{"formula": "Na2Pd3O4", "sg": "Immm", "xc": "r²SCAN", "remark": "without LO-TO splitting", "highest zone-center phonon frequency [cm⁻¹]": 576}
{"formula": "monoclinic MgVPO₂F₈", "sg": "Cm", "xc": "rVV10", "remark": "without LO-TO splitting", "highest zone-center phonon frequency [cm⁻¹]": 1295}
{"formula": "hexagonal Mg₂Y", "sg": "P6/mmm", "xc": "HISS", "remark": "without LO-TO splitting", "highest zone-center phonon frequency [cm⁻¹]": 251}
{"formula": "trigonal Ta₃VN₂", "sg": "P3m1", "xc": "PBEsol", "remark": "without LO-TO splitting", "highest zone-center phonon frequency [cm⁻¹]": 597}
{"formula": "rhombohedral BaB₂HfO₆", "sg": "R3̄", "xc": "HSE06", "remark": "without LO-TO splitting", "highest zone-center phonon frequency [cm⁻¹]": 1277}
{"formula": "BaCa3Pd", "sg": "Pm-3m", "xc": "LDA", "remark": "without LO-TO splitting", "highest zone-center phonon frequency [cm⁻¹]": 204}
{"formula": "GaAl4SbAs4", "sg": "Imm2", "case": "at 6 GPa", "xc": "r2SCAN+D4", "remark": "without LO-TO splitting", "highest zone-center phonon frequency [cm⁻¹]": 404}
{"formula": "tetragonal Ru₂Al₃", "sg": "I4/mmm", "case": "biaxial ε_∥ = -3%, (110) plane", "xc": "PBEsol", "remark": "without LO-TO splitting", "highest zone-center phonon frequency [cm⁻¹]": 449}
{"formula": "tetragonal KHI₂", "sg": "I4/mcm", "case": "biaxial ε_∥ = +3%, (001) plane", "xc": "r²SCAN", "remark": "without LO-TO splitting", "highest zone-center phonon frequency [cm⁻¹]": 711}
{"formula": "orthorhombic Co₄HfNbSi₄", "sg": "Cmmm", "case": "uniaxially strained by +2.4% along [100]", "xc": "r²SCAN", "remark": "without LO-TO splitting", "highest zone-center phonon frequency [cm⁻¹]": 544}
{"formula": "orthorhombic Sc₄S₄TeSe", "sg": "Imm2", "xc": "r²SCAN", "remark": "without LO-TO splitting", "highest zone-center phonon frequency [cm⁻¹]": 372}
{"formula": "tetragonal ScAu₄", "sg": "I4/m", "case": "uniaxially strained by +2.4% along [110]", "xc": "r²SCAN", "remark": "without LO-TO splitting", "highest zone-center phonon frequency [cm⁻¹]": 216}